Simulation summary

We ran PBEsol on BaZnGa2Ge (I-4m2, No. 119) and found that its ΔH_f is -0.41 eV atom⁻¹.